Calculated properties

revPBE+D3 gives ZrCl3 (space group P63/mcm) a unit-cell edge length a of 6.259 Å and a cell length c of 6.003 Å. Experiment gives it a = 6.384, c = 6.134 Å (β).

PBE0 predicts that hcp thulium has a unit-cell edge length a of 3.550 Å and a cell length c of 5.715 Å. In experiments on it, a = 3.53, c = 5.55 Å (293 K).